First-principles data

| formula | symmetry | case | theory | remark | γ_surf [J/m2] |
|---|---|---|---|---|---|
| CuPd₈Si₂(001) surface | Immm | slab thickness = 17.1 Å | PET-MAD-S 1.6 (machine-learned potential) | - | 1.48 |
| Zn₄CuAu₂(0001) surface | R3̄m | slab thickness = 20.4 Å | WC | doubtful: it includes the strain energy of another functional's geometry | 0.90 |
| RuCa₂H₆(111) surface | Fm3̄m | slab thickness = 16.4 Å | GGA-PBEsol | - | 0.59 |
| SnV₂(101) surface | I4/mmm | slab thickness = 12.1 Å | DFT-LDA | doubtful: it includes the strain energy of another functional's geometry | 2.23 |
| MgPb2S2Se | P-3m1 | (10-10) surface, 14.0 Å film | DFT-LDA | doubtful: it includes the strain energy of another functional's geometry | 0.60 |
| ZnZrHfMg(110) surface | P4mm | slab thickness = 6.5 Å | BLYP | doubtful: it includes the strain energy of another functional's geometry | 1.23 |
| Al₃Cu₂NiHfSc₂(010) surface | Amm2 | slab thickness = 17.9 Å | optB86b-vdW | doubtful: it includes the strain energy of another functional's geometry | 1.92 |
| AuRuTi₂(110) surface | P4/mmm | slab thickness = 8.6 Å | HSE12s+SOC | doubtful: it includes the strain energy of another functional's geometry | 1.88 |